Computed values

Calculations on Hf8Au2SiGeC4 in Imm2 with PET-OMat-S (machine-learned potential) yield a transverse speed of sound in a polycrystal of 2.468 km/s and an elastic Debye temperature of 324.0 K.
Calculations on the neutral Hg self-interstitial (Hg_i) in CdHg4S2Se3 in Imm2 (30-atom simulation cell, with respect to the elemental phases) with r2SCAN+rVV10 (remark: doubtful: it includes the strain energy of another functional's geometry) yield a formation energy of 1.59 eV.
With r2SCAN+D3(BJ), we obtain for Pt3SeS5 in Cm a formation energy of -0.51 eV per atom.
Calculations on Ga2S2Se in C2/m with rev-vdW-DF2 yield a lattice constant a of 6.247 Å, a lattice constant b of 3.609 Å, a lattice constant c of 9.054 Å, a density of 4.724 g/cm³, a mean distance to the nearest neighbour of 2.449 Å and a mean distance from Se to its 6 nearest neighbours of 2.767 Å.